DFT results

Ta(110) contact to monoclinic Al2O3(100) by r²SCAN+rVV10 with HSE06 band edges (remark: this method failed a lab check: a barrier's change between two metals on one substrate) => electron Schottky barrier 1.69 eV, hole Schottky barrier 4.95 eV
Ta(100) contact to RuIn3(100) by r²SCAN+rVV10 with HSE06 band edges (remark: this method failed a lab check: a barrier's change between two metals on one substrate) => electron Schottky barrier 0.244 eV, hole Schottky barrier 0.315 eV
WB2(0001) contact to MgCN2(01-12) by r²SCAN+rVV10 with HSE06 band edges (remark: this method failed a lab check: a barrier's change between two metals on one substrate) => electron Schottky barrier 2.11 eV, hole Schottky barrier 2.92 eV
amorphous Nb1O1.52N0.65 on 4H-SiC by r²SCAN with hybrid band edges (remark: a learned potential made the glass; this method failed a lab check: barrier for electrons) => ΔEc (Nb1O1.52N0.65 minus 4H-SiC) -0.576 eV
PtSb(10-10) contact to Ge(110) by r²SCAN+rVV10 with HSE06 band edges (remark: this method failed a lab check: a barrier's change between two metals on one substrate) => electron Schottky barrier 0.656 eV, hole Schottky barrier 0.0146 eV
Pm-3m CuAu3(100) on R-3m CuAlO2(01-12) by r²SCAN+rVV10 with HSE06 band edges (remark: this method failed a lab check: a barrier's change between two metals on one substrate) => electron Schottky barrier 1.61 eV, hole Schottky barrier 1.88 eV
P63/m Nb3Se4(10-10) on P-4m2 InGaAs2(100) [zincblende (110)] by r²SCAN+rVV10 with HSE06 band edges (remark: this method failed a lab check: a barrier's change between two metals on one substrate) => electron Schottky barrier 0.199 eV, hole Schottky barrier 0.360 eV
R-3m PdCoO2(01-12) on P63mc GaN(0001)A by r²SCAN+rVV10 with HSE06 band edges (remark: this method failed a lab check: a barrier's change between two metals on one substrate) => electron Schottky barrier 1.18 eV, hole Schottky barrier 2.02 eV